DFT results

| Crystal | Symmetry | Functional | Single-crystal elastic constant C13 [GPa] | Single-crystal elastic constant C33 [GPa] | Single-crystal elastic constant C44 [GPa] | Voigt-Reuss-Hill Poisson ratio ν_VRH | Longitudinal sound speed in the polycrystalline material [km s⁻¹] | Aggregate shear-wave velocity VS [km s⁻¹] |
|---|---|---|---|---|---|---|---|---|
| tetragonal Sr₂HfS₄ | I4/mmm | DFT (PBEsol) | 34.79 | 127.3 | 23.91 | 0.292 | 4.880 | 2.646 |